First-principles data

formula & space group & case & functional & net magnetic moment [μB per atom] \\
\hline
(11-20) FeCo5Pd2 surface & P3m1 & 5.1 Å film & DFT (r2SCAN) & 1.68 \\
Rh2Co & - & (0001) film, about 13 Å thick ({111} on the underlying cubic axes) & DFT (PBEsol) & 0.59 \\
HfZrMoO6 & Cm & - & DFT (r2SCAN) & 0.22 \\
(1 0 0) ZrMn2B2 surface & I4/mmm & 11.8 Å film & DFT (r2SCAN) & 0.84 \\